Computed values

According to HSE, Mn on Ga's site next to Si on Ga's site in wurtzite GaN in P63mc (charge 0, spin 5/2, about Cs symmetry, nucleus: Mn with 4 N at 2.07 to 2.13 Å, part of the defect and with the most spin) (remark: transition-metal guests' couplings missed their lab check; the orbital term is left out, and may be large) has a ⁵⁵Mn Fermi contact parameter of -108 MHz and a ⁵⁵Mn dipolar HFC constant (A∥ − A_iso)/2 of -1.06 MHz.